Computed values

SrB₂PbO₆ [R3̄, no. 148]
functional: r2SCAN+D3(BJ)
me*: 0.84 m_e

carbon bisulfide (CS₂) [Pbcn, no. 60], at a pressure of 0.5 GPa
functional: EV93
remark: doubtful
me*: 1.58 m_e

FeAcLiH₆ [P3m1, no. 156]
functional: PBEsol
compression modulus: 66 GPa

AlZnCu₄ [C2/m, no. 12]
functional: PET-OMAD-S (machine-learned potential)
lowest optical phonon frequency at Γ (imaginary shown as negative): 127.0 cm^-1